crystal, case, method, result
gaseous TeI4, name: tellurium tetraiodide, ωB97M-V//ωB97X-D3(BJ), proportion of I 5p character in the extra electron's orbital in the optimised anion structure 60 %; proportion of Te 5p character in the extra electron's orbital in the optimised anion structure 32 %; proportion of Te 5s character in the extra electron's orbital in the optimised anion structure 7 %; excess-electron orbital RMS radius (optimised anion) 2.7 Å
gaseous ReI4, name: rhenium tetraiodide, ωB97M-V//ωB97X-D3(BJ), proportion of I 5p character in the extra electron's orbital in the optimised anion structure 50 %; proportion of Re 5d character in the extra electron's orbital in the optimised anion structure 48 %; excess-electron orbital RMS radius (optimised anion) 2.3 Å
gaseous IF2, name: iodine difluoride, ωB97M-V//ωB97X-D3(BJ), proportion of I 5p character in the extra electron's orbital in the optimised anion structure 80 %; proportion of F 2p character in the extra electron's orbital in the optimised anion structure 19 %; excess-electron orbital RMS radius (optimised anion) 1.6 Å
gaseous AlI3, name: aluminium triiodide, ωB97M-V//ωB97X-D3(BJ), proportion of I 5p character in the extra electron's orbital in the optimised anion structure 35 %; proportion of Al 3s character in the extra electron's orbital in the optimised anion structure 33 %; proportion of Al 3p character in the extra electron's orbital in the optimised anion structure 25 %; share of the attached electron's orbital in the relaxed anion not accounted for by the isolated atoms' occupied shells 7 %; excess-electron orbital RMS radius (optimised anion) 2.4 Å
gaseous SiF2I, name: difluoroiodosilyl radical, ωB97M-V//ωB97X-D3(BJ), proportion of I 5p character in the extra electron's orbital in the optimised anion structure 35 %; proportion of Si 3s character in the extra electron's orbital in the optimised anion structure 28 %; proportion of Si 3p character in the extra electron's orbital in the optimised anion structure 24 %; proportion of F 2p character in the extra electron's orbital in the optimised anion structure 9 %; excess-electron orbital RMS radius (optimised anion) 2.2 Å
gaseous IF5, name: iodine pentafluoride, ωB97M-V//ωB97X-D3(BJ), proportion of I 5p character in the extra electron's orbital in the optimised anion structure 49 %; proportion of F 2p character in the extra electron's orbital in the optimised anion structure 44 %; proportion of I 5s character in the extra electron's orbital in the optimised anion structure 4 %; excess-electron orbital RMS radius (optimised anion) 1.7 Å